{"formula": "aqueous-phase scission of the tin–oxygen bond in Sn(OH)3-OSn(OH)3 (a molecular model for SnO2) by the F⁻ ion", "case": "6 further explicit waters, etchant at 1 mol/L, a path on which the metal first binds the new group", "xc": "B3LYP-D4/C-PCM", "remark": "this method missed its lab check; rough, as its top isn't a saddle; the metal has fewer neighbors than in many solids, so may react far more easily than its film; the metal may hold too few waters; ωB97M-V's barriers on metals are below measured ones; forms with a further bridge, which can be much lower, were left out", "ΔG(lower → upper point) at T = 25 °C using the barrier-determining pair from ωB97M-V [kJ/mol]": 43.8}
{"formula": "amorphous Ga2O3 (a-Ga2O3)", "case": "O atom (bonded to 3 Ga; 3.46 Å from the defect) at interstitial H (charge +1; as a hydroxyl; nearest metals Ga at 2.3 Å, Ga at 2.4 Å, Ga at 2.4 Å, Ga at 2.5 Å and Ga at 2.9 Å)", "xc": "r2SCAN meta-GGA", "remark": "not checked against measurements; a learned potential made the glass; without the cell's charged background, about 0.2 eV higher per unit of positive charge; with the core hole its sign may differ", "initial-state O 1s core-level binding energy shift relative to the O average in the defect-free film [eV]": 0.04, "change in the atom's initial-state O 1s binding energy on introducing the defect [eV]": 0.09}
{"formula": "adsorbate-free rutile-type GeO2(110)", "case": "ordered monolayer of the alcohol C4H10O (R-OH → RO* + H*, R = butyl, H* on a surface anion), 3.74 molecules per nm², 2 per cell", "xc": "rev-vdW-DF2", "remark": "this kind of calculation missed its lab check; sensitive to the slab's thickness; such tilts were far too large; protons moved, so the layer isn't quite the equation's product", "average angle between the molecular tails and the surface normal [°]": 51.5}
{"formula": "interstitial H in amorphous In2O3", "case": "mean over sites", "xc": "HISS", "remark": "a learned potential made the glass; not checked against measurements; in r2SCAN it would probably ionise first at some sites; a larger cell would probably lower r2SCAN's barrier at some sites", "lowest elementary-step migration energy of metal-bound H to another metal, charge -1 [eV]": 0.74}
{"formula": "β-Si3N4(0001) with 6.0 × 10¹⁴ Cl/cm² and 6.0 × 10¹⁴ NH/cm²", "case": "etch step (*N)2(*NH)SiCl + HF(g) + HF(g) → (*N)(*NH)SiClF + *NH + HF(g) (HF breaking the Si-N back bond (to *N), with a second HF as the proton's relay), 1.50 nm² cell", "xc": "r2SCAN+rVV10", "post-reaction outward dipole of the simulation cell minus that of the pre-reaction surface (any gas-phase product excluded) [e Å]": -0.08}
{"formula": "6-coordinate surface site on α-AlF3(01-12)", "case": "top Al atom (originally bonded to 6 F) carrying 2 py (py = pyridine), 1.92 nm² cell", "xc": "r2SCAN+rVV10", "remark": "a state may be metastable", "q_Bader(Al) [e]": 2.62, "total ligand charge by Bader partitioning [e]": 0.15, "outward atomic displacement of Al [Å]": 2.16, "shortest bond length between the Al atom and the surface [Å]": 1.90, "no. of Al-surface bonds left": 3}
{"formula": "RhCl(PF3)2(ads) → Rh(PF3)2(ads) + Cl(ads) on Rh(211) at a CH3 precoverage of 7.9 nm⁻²", "case": "1.78 nm² cell", "xc": "harmonic transition-state theory on optB88-vdW//rev-vdW-DF2", "remark": "the same calculation in rev-vdW-DF2 missed its lab check on clean surfaces' barriers; the barrier may be too high, as the path starts above the reactants' lowest state; the saddle has no imaginary mode on a rigid slab; the layer rearranges into a higher form than its reference, and a lower one may exist; the search may have missed a lower arrangement of the layer; may be too fast, as any rise to the separated fragments isn't counted", "log10 of the reactive sticking coefficient at 300 °C, neglecting site blocking by the layer": -5.8}
{"formula": "substitutional Be on the Ni site in amorphous Ni60Nb40", "case": "mean over sites", "xc": "RPBE on r2SCAN geometries", "remark": "not checked against measurements; a learned potential made the glass; only 2 sites gave a value; sites were chosen for an easy hop of the host's atom", "E_m (hop into adjacent Ni vacancy) [eV]": 0.14}
{"formula": "GaAl3P4", "sg": "P-43m", "case": "interstitial As, an ordered alloy", "xc": "HSE06 hybrid DFT", "remark": "a lower state may be missing; this method missed its lab check", "(+/-) charge transition level above the VBM [eV]": 1.53, "(+/-) charge transition level below the CBM [eV]": 0.78}
{"formula": "elementary step Si3H8* → SiH3SiH2SiH2* + H* on the Si termination of tetragonal MoSi2(112) at 6.5 nm⁻² Br precoverage", "case": "1.24 nm² cell", "xc": "harmonic transition-state theory on r2SCAN+rVV10//rev-vdW-DF2", "remark": "the same calculation in rev-vdW-DF2 missed its lab check on clean surfaces' barriers; the surface itself rearranges; the layer rearranges into a higher form than its reference, and a lower one may exist; the layer has a lower arrangement that the search missed", "log10 of the backward rate constant in site⁻¹ s⁻¹ at 300 °C and unit coverages": 2.3}
{"formula": "(001)-oriented polar orthorhombic Hf0.5Zr0.5O2 (space group Pca2_1) between short-circuited (110)-oriented tungsten electrodes", "case": "8 cation planes thick, ordered alloy, bcc W strained to fit the film, abrupt single-domain model, polarization counted from cubic fluorite", "xc": "PBEsol on r2SCAN+rVV10 geometries", "remark": "not checked against measurements", "normal component of the electric field within the film (negative if directed against the polarisation) [MV/cm]": 2.5}
{"formula": "wurtzite gallium nitride", "sg": "P6_3mc, hexagonal", "case": "In on the Ga site paired with a Be interstitial (In_Ga–Be_i), charge +2, Cs symmetry", "xc": "r2SCAN meta-GGA", "⟨d(Be–N)⟩ over 3 N neighbors of the defect Be [Å]": 1.659, "net μ_spin [μ_B]": 0}
{"formula": "zinc-blende gallium antimonide", "sg": "F-43m, cubic", "case": "H interstitial (H_i), charge +1, no free-carrier scattering, 1e20 defects/cm³", "xc": "PBEsol (partly with r2SCAN force constants) + T-matrix and Boltzmann transport", "remark": "the same calculation in r2SCAN missed its lab check on dopants that give free carriers; the defect's scattering is probably a little low; the host's gap nearly or wholly closes in this functional; rough, as an atom is too loosely held to be harmonic", "lattice thermal conductivity (LTC) at T = 200 K [W/(m·K)]": 25.1, "lattice thermal conductivity (LTC) at T = 400 K [W/(m·K)]": 13.5, "lattice thermal conductivity (LTC) at T = 600 K [W/(m·K)]": 8.99}
{"formula": "isolated Sn atom on substrate-free 1T-HfSe2 single layer with a cross-layer Se vacancy pair on nearest-neighbour top and bottom sites", "case": "at the transition state for passing through", "xc": "r2SCAN+rVV10", "perpendicular distance from the mid-plane of the sheet [Å]": 1.44, "atoms-in-molecules (AIM) charge on Sn [e]": -0.57, "minimum Sn–Hf distance [Å]": 2.77, "structural deformation energy of the sheet [eV]": 0.64}
{"formula": "tantalum (Ta)", "sg": "Im-3m, cubic", "case": "randomly distributed substitutional In on Ta sites, 3.0 per 100 lattice sites, atoms at rest, averaged over directions", "xc": "LDA + Kubo-Greenwood on PBEsol geometries", "electrical resistivity in the T → 0 limit [μΩ-cm]": 19.1, "specific residual resistivity of the defects ρ_0/c [μΩ cm per % of sites]": 6.4}
{"formula": "unsupported (101) thin film of I41/amd anatase TiO2 with a thickness of 6 metal-atom layers", "case": "2×1 cell, bare, doped with 1 La for Ti and 1 interstitial H per 39 Å² cell, dopants in the middle layers", "xc": "r2SCAN on r2SCAN+rVV10 geometries", "remark": "not checked against measurements", "solution energy (taking up hexagonal La2O3 and H2O and giving off rutile TiO2) [eV per La]": 1.380, "magnitude of the doping-induced change in the vacuum-level step [eV]": 0.12}
{"formula": "reaction Pt(CH3)2(CO)2(g) + 2 (CH3)2NNH2(g) → Pt(s) + 2 CH3NCH2(g) + 2 HCN(g) + 2 CO(g) + 5 H2(g)", "xc": "rev-vdW-DF2", "remark": "this method missed its lab check, putting depositions too far uphill", "reaction energy without zero-point or thermal corrections [eV]": 5.07, "free energy change of the reaction at 200 °C, 1 bar of each gas [eV]": -1.39, "free energy change of the reaction at 300 °C, 1 bar of each gas [eV]": -2.46, "free energy change of the reaction at 400 °C, 1 bar of each gas [eV]": -3.53}
{"formula": "shorted capacitor of tetragonal (P4mm) BaTiO3 (001) between Ru(0001) electrodes", "case": "11 cation planes thick, ending in TiO2, hcp Ru strained to fit the film, abrupt single-domain model", "xc": "LDA on r2SCAN+rVV10 geometries", "remark": "the same calculation in HSE06 missed its lab check; carriers spilled into the film in r2SCAN+rVV10, so barriers and fields reflect a pinned band edge, not the interface", "electron injection barrier at the electrode from which the polarization points away [eV]": -0.03, "electron injection barrier at the electrode to which the polarization points [eV]": -0.28, "hole Schottky barrier height with polarization pointing away from the interface [eV]": 1.77, "depth of the valence-band maximum below the electrode Fermi level (P toward the interface) [eV]": 2.02}
{"formula": "fluorinated monoclinic ZrO2(-111), with 18.0 F per nm²", "case": "reaction Zr(NH3)* + NH3(g) → Zr(NH3)2* at a top Zr atom (originally bonded to 6 F; already out on the surface, 6.4 Å from its lattice site), in a rebuilt form of the surface, 1.33 nm² cell", "xc": "HSE06-D3(BJ)//r2SCAN+rVV10", "remark": "not checked against measurements; includes a rearrangement of the surface; the last uptake includes an O atom's return to its site; the surface has many rebuilt forms, and lower ones may exist; the surface is metastable, as it has a lower form", "reaction energy of ligand uptake [eV]": -1.62}
{"formula": "amorphous Ga-Zn oxide (Ga:Zn = 2:1)", "case": "11 O atoms (those within 4 Å of the defect) at interstitial H (charge -1; as H on metal; nearest metals Ga at 1.6 Å, Ga at 3.3 Å, Ga at 3.4 Å, Ga at 3.5 Å and Ga at 3.5 Å)", "xc": "r2SCAN meta-GGA", "remark": "not checked against measurements; a learned potential made the glass; usually not the lowest form at this charge; without the cell's charged background, about 0.2 eV higher per unit of positive charge", "initial-state contribution to the mean oxygen 1s binding-energy shift from the same atoms in the absence of the defect [eV]": -0.16}
{"formula": "amorphous Al2O3 with 7.2 F per nm²", "case": "ligand transfer F* + SiCl(CH3)3 → Cl* + SiF(CH3)3, which hands Cl to a top Al atom (originally bonded to 2 O and 2 F), 1.11 nm² cell", "xc": "RPBE//r2SCAN+rVV10", "remark": "not checked against measurements; one patch of a glass that a learned potential made; the surface is metastable, as it has a lower form", "relative energy of the most stable bound configuration found, referenced to the separated reactants [eV]": -0.54, "reaction energy from the strongest-bound state located to the separated products [eV]": 0.49}
{"formula": "4H-silicon carbide", "sg": "P6_3mc, hexagonal", "case": "Ru interstitial (Ru_i), net spin 1 μB at charge +1 and 0 μB at charge 0, in a metastable form at charge 0", "xc": "r2SCAN meta-GGA", "remark": "one charge is never the lowest (negative U); a lower electronic state was found; the carrier changes its orbital on the way; from an extrapolated curve; such barriers missed their lab check, and real ones can be far lower", "height of the crossing point above the initial-state minimum in the configuration coordinate diagram, electron capture at q = +1 [eV]": 0.03}
{"formula": "SiH3Cl(ads) → SiH3(ads) + Cl(ads) on TiSi2(111) (C54 phase, Si termination, I precoverage 5.9 nm⁻²)", "case": "1.36 nm² cell", "xc": "optB88-vdW//rev-vdW-DF2", "remark": "the same calculation in rev-vdW-DF2 missed its lab check on clean surfaces' barriers; the surface itself rearranges; the layer has a lower arrangement that the search missed; the path may rise further; only an estimate, as no saddle converged", "E_a,rev (from separately adsorbed products) [eV]": 0.77}
{"formula": "amorphous indium-zinc oxide (2:1 In:Zn)", "case": "O atom (bonded to 3 In; 2.68 Å from the defect) at an O vacancy holding one H (charge +1; as H on metal; the missing O was bonded to 4 In; nearest metals In at 1.9 Å, In at 2.4 Å, In at 2.4 Å, In at 2.8 Å and Zn at 3.5 Å)", "xc": "r2SCAN meta-GGA", "remark": "not checked against measurements; a learned potential made the glass; without the cell's charged background, about 0.2 eV higher per unit of positive charge; with the core hole its sign may differ", "initial-state O 1s core-level binding energy shift relative to the O average in the defect-free film [eV]": 0.00, "change in the atom's initial-state O 1s binding energy on introducing the defect [eV]": 0.28}